DFT results

rev-vdW-DF2 gives the TS geometry for migration of atomic phosphorus into the ScSi(010) surface terminated by Sc (axes c < a < b, 1.7 P atoms/nm², between its most stable site on the surface and that 2.15 to 4.3 Å deep) (remark: run without spin, though it may be magnetic; the saddle leads to a state with a displaced host atom) a signed vertical distance of P above the clean slab's top atoms of -3.12 Å, a closest phosphorus–silicon contact distance of 2.20 Å, a closest phosphorus–scandium contact distance of 2.39 Å and a Bader effective charge of P of -1.59 e.
rev-vdW-DF2 gives a subsurface P interstitial at the Rh(211) stepped surface (P in its lowest-energy position at 2.15–4.3 Å depth, 1.4 atoms nm⁻²) (remark: a host atom moved far off its site; metastable, as a structure with a displaced host atom lies lower) a signed vertical distance of P above the clean slab's top atoms of -4.38 Å, a closest phosphorus–rhodium contact distance of 2.17 Å and a Bader effective charge of P of 0.27 e.
rev-vdW-DF2 gives the TS geometry for migration of atomic phosphorus into the Mo₃Si(110) surface terminated by Si (θ_P = 1.5 atoms/nm², between the lowest surface minimum and the lowest subsurface minimum at depth ≤ 2.15 Å) (remark: the saddle leads to a state with a displaced host atom) a signed vertical distance of P above the clean slab's top atoms of -0.38 Å, a closest phosphorus–molybdenum contact distance of 2.28 Å, a closest phosphorus–silicon contact distance of 2.31 Å and a Bader effective charge of P of -0.88 e.
rev-vdW-DF2 predicts that subsurface P_i at the Si-terminated hexagonal MoSi₂(101̄1) surface (P in its lowest-energy position at 2.15–4.3 Å depth, 1.4 atoms nm⁻²) (remark: metastable, as a structure with a displaced host atom lies over 1 eV lower) has a signed vertical distance of P above the clean slab's top atoms of -4.53 Å, a closest phosphorus–silicon contact distance of 2.16 Å, a closest phosphorus–molybdenum contact distance of 2.49 Å and a Bader effective charge of P of -1.90 e.
rev-vdW-DF2 predicts that the TS for inward diffusion of P at Pd(111) (θ_P = 1.7 atoms/nm², between the lowest surface minimum and the lowest subsurface minimum at depth ≤ 2.15 Å) has a signed vertical distance of P above the clean slab's top atoms of 1.12 Å, a closest phosphorus–palladium contact distance of 2.12 Å and a Bader effective charge of P of 0.45 e.
rev-vdW-DF2 predicts that subsurface interstitial P under the Mo(110) surface (1.8 P atoms/nm², most stable site up to 2.15 Å deep) (remark: metastable, as a structure with a displaced host atom lies over 1 eV lower) has a signed vertical distance of P above the clean slab's top atoms of -2.11 Å, a closest phosphorus–molybdenum contact distance of 2.16 Å and a Bader effective charge of P of -0.79 e.